Calculated properties

crystal	symmetry	method	remark	result
ScAlB3	Cmcm	r2SCAN	-	imaginary dielectric function ε2 (interband only) at 3 eV 11; imaginary dielectric function ε2 (interband only) at 5 eV 12
triclinic C30H30N2O16Tm2	P-1	HSE06	4f levels left out	calculated minimum vertical gap between the valence and conduction bands 4.41 eV
SrRuIrGa2	I-4m2	r2SCAN	-	imaginary dielectric function ε2 (interband only) at 0.5 eV 29; imaginary dielectric function ε2 (interband only) at 0.75 eV 41; imaginary dielectric function ε2 (interband only) at 1 eV 52; imaginary dielectric function ε2 (interband only) at 1.25 eV 31; imaginary dielectric function ε2 (interband only) at 1.5 eV 18; imaginary dielectric function ε2 (interband only) at 2 eV 12
rhombohedral La6NiRuIn2	R-3	r2SCAN	-	imaginary dielectric function ε2 (interband only) at 3 eV 12; imaginary dielectric function ε2 (interband only) at 5 eV 7.4
HfMn2SiC	Cmcm	r2SCAN	-	net magnetic moment μ 0.0 μB per atom
W5Al	Cmmm	r2SCAN	-	enthalpy of formation 0.0 eV atom⁻¹
trigonal Cu3Bi	P-3m1	r2SCAN+rVV10	-	mean Cu Bader volume 12.3 Å3; mean Bi Bader volume 30.3 Å3
HfCo5P2	Immm	r2SCAN	-	enthalpy of formation -0.5 eV atom⁻¹
NaCl-type NpBi	-	r2SCAN+rVV10	-	imaginary dielectric function ε2 (interband only) at 3 eV 11; imaginary dielectric function ε2 (interband only) at 5 eV 12
monoclinic CeAg3F7	Cm	r2SCAN shifted to the HSE06 gap	-	refractive index n for 589 nm light polarised at 57° to the c axis 1.92; refractive index along the b axis at 589 nm 1.92; n (λ = 589 nm, E at 20° to a) 2.03
trigonal K2Cd2Ge2O7	P-31m	r2SCAN	-	V/N 14 Å³/atom
tetragonal Cs2SnBr5Cl	I4mm	r2SCAN+rVV10	-	mean Cs Bader volume 37.1 Å3; mean Sn Bader volume 14.1 Å3; mean Br Bader volume 37.0 Å3; mean Cl Bader volume 33.0 Å3
orthorhombic SrLa2Rh4As4	Pmmm	r2SCAN	-	imaginary dielectric function ε2 (interband only) at 3 eV 10; imaginary dielectric function ε2 (interband only) at 5 eV 7.9
trigonal BaInP	P3m1	r2SCAN+rVV10	-	electron eff. mass (ab plane) 0.82 m_e; electron effective mass me* along the c direction 0.70 m_e
RuGa6	Cmcm	r2SCAN	-	Fermi-level density of states 0.21 per eV per atom
rhombohedral EuNi6S8	R-3	r2SCAN	-	absolute value of eQV_zz/h at the nickel nucleus 30.8 MHz; highest-frequency Ni NQR line 15.5 MHz
tetragonal La2MgZn4Ga3	P-4m2	r2SCAN	-	mean La Bader volume 23.5 Å3; mean Mg Bader volume 7.3 Å3; mean Zn Bader volume 20.5 Å3; mean Ga Bader volume 21.7 Å3
monoclinic C11H13Cl2N3O8	P21	r2SCAN+rVV10	-	⟨q_Bader⟩(C) 0.27 e; ⟨q_Bader⟩(H) 0.22 e; ⟨q_Bader⟩(O) -1.05 e; ⟨q_Bader⟩(N) -1.34 e; ⟨q_Bader⟩(Cl) 3.30 e
orthorhombic PaTl3Po4	Cmmm	r2SCAN+rVV10	-	energy above hull (E_hull) 22 meV atom⁻¹; E_coh per atom 3.38 eV atom⁻¹; ρ_calc 9.22 g/cc; formation energy with SOC -0.343 eV atom⁻¹
monoclinic ordered In0.5Al0.5F2	C2/c	r2SCAN	-	electron effective mass me* along the c direction 0.46 m_e; electron effective mass me* along the b direction 0.68 m_e; me* (⊥ bc) 32 m_e
Ca4SiN4	P21/c	r2SCAN	-	ratio of bulk to shear moduli (K/G) 1.86; longitudinal sound velocity 7.22 km s⁻¹; transverse sound velocity 4.04 km s⁻¹; average sound velocity 4.49 km s⁻¹; ΘD 544 K; amorphous limit of the lattice thermal conductivity 1.4 W/mK
hexagonal Ho2O3	-	r2SCAN	-	energy separation between the two highest valence bands 0.42 eV
tetragonal ScHfTi2Sb2	I4mm	r2SCAN	-	calculated E_gap 0.0 eV
rhombohedral CaPd4ZnGa2	R-3m	r2SCAN	-	absolute value of eQV_zz/h at the zinc nucleus 4.86 MHz; highest-frequency Zn NQR line 1.46 MHz; electric field gradient Vzz at Ga 7.10 ×10²¹ V/m²; (Vxx − Vyy)/Vzz at the Ga site 0.00; absolute value of eQV_zz/h at the gallium nucleus 29.3 MHz; highest-frequency Ga NQR line 14.7 MHz